Q: What does DFT-r2SCAN give for Mn$_4$CoAs$_4$ (I4/m)?
A: The largest atomic magnetic moment is 3.49 μB, the magnetization is 0.00 T, the Fermi-level spin polarization magnitude is 0.00 % and the energy by which FM order is favored over the best competing order is -38.5 meV per magnetic atom.

Task: estimate the DFT-PBEsol result for Rb$_2$Ti$_3$InBi$_4$ (R-3m) (remark: the magnetic order is undecided).
Answer: largest atomic magnetic moment 0.10 μB, magnetization 0.01 T, Fermi-level spin polarization magnitude 33 % and energy by which FM order is favored over the best competing order 1 meV per magnetic atom

Q: What does DFT-r2SCAN give for Ge$_{11}$Ir$_5$O$_{32}$ (Pmm2)?
A: The largest atomic magnetic moment is 0.32 μB, the magnetization is 0.01 T and the Fermi-level spin polarization magnitude is 7 %.

Q: What does r²SCAN+U give for LaCu$_3$Ti$_4$O$_{12}$ (Im-3) (remark: the magnetic order is undecided)?
A: The largest atomic magnetic moment is 0.51 μB, the magnetization is 0.11 T, the Fermi-level spin polarization magnitude is 100 % and the energy by which FM order is favored over the best competing order is 2 meV per magnetic atom.

Q: What does DFT-r2SCAN give for TiCoZn2 (F-43m)?
A: The largest atomic magnetic moment is 1.54 μB, the magnetization is 0.00 T, the Fermi-level spin polarization magnitude is 0.00 % and the energy by which FM order is favored over the best competing order is -34.7 meV per magnetic atom.

Q: What does r²SCAN+U+rVV10 give for MgCo$_2$Al$_6$O$_{12}$ (I4$_1$/amd)?
A: The largest atomic magnetic moment is 2.48 μB, the magnetization is 0.00 T and the energy by which FM order is favored over the best competing order is -7 meV per magnetic atom.

Task: estimate the DFT-r2SCAN result for Mn$_2$FeAlC (P4/mmm).
Answer: largest atomic magnetic moment 2.82 μB, magnetization 0.00 T, Fermi-level spin polarization magnitude 0.00 % and energy by which FM order is favored over the best competing order -35 meV per magnetic atom

Q: What does DFT-r2SCAN give for Sr$_3$La$_5$Mn$_4$Ta$_4$O$_{24}$ (P1)?
A: The largest atomic magnetic moment is 4.18 μB, the magnetization is 0.20 T and the energy by which FM order is favored over the best competing order is -3 meV per magnetic atom.

Q: What does DFT-r2SCAN give for BaSr$_2$Sc$_6$Zr$_6$Sb$_6$S$_3$ (Pmmn) (remark: the magnetic order is undecided)?
A: The largest atomic magnetic moment is 0.20 μB, the magnetization is 0.00 T, the Fermi-level spin polarization magnitude is 0.00 % and the energy by which FM order is favored over the best competing order is 0.0 meV per magnetic atom.

Task: estimate the DFT-r2SCAN result for CaMnAlO$_4$ (Pnma) (remark: the magnetic order is undecided).
Answer: largest atomic magnetic moment 3.32 μB, magnetization 0.54 T and energy by which FM order is favored over the best competing order 0.0 meV per magnetic atom

Task: estimate the DFT-r2SCAN result for SrAg3Ru4O12 (C2/m).
Answer: largest atomic magnetic moment 1.35 μB, magnetization 0.04 T, Fermi-level spin polarization magnitude 59 % and energy by which FM order is favored over the best competing order -113 meV per magnetic atom

Task: estimate the DFT-r2SCAN result for Hf$_2$MnOs (Fm-3m).
Answer: largest atomic magnetic moment 3.78 μB, magnetization 0.29 T and Fermi-level spin polarization magnitude 1 %

Q: What does r²SCAN+U give for NiCoSiO$_4$ (Imma)?
A: The largest atomic magnetic moment is 2.61 μB, the magnetization is 0.00 T and the energy by which FM order is favored over the best competing order is -1 meV per magnetic atom.

Task: estimate the DFT-r2SCAN result for Co$_2$Pt$_7$ (P6$_3$/mcm) (remark: the magnetic order is undecided).
Answer: largest atomic magnetic moment 2.34 μB, magnetization 0.59 T, Fermi-level spin polarization magnitude 35 % and energy by which FM order is favored over the best competing order 6 meV per magnetic atom

Q: What does r²SCAN+rVV10 give for La$_4$Se (P4/nmm)?
A: The largest atomic magnetic moment is 0.16 μB, the magnetization is 0.00 T, the Fermi-level spin polarization magnitude is 0.00 % and the energy by which FM order is favored over the best competing order is -32 meV per magnetic atom.

Q: What does DFT-r2SCAN give for CaTcSiO$_5$ (C2/c)?
A: The largest atomic magnetic moment is 1.49 μB, the magnetization is 0.00 T and the energy by which FM order is favored over the best competing order is -172 meV per magnetic atom.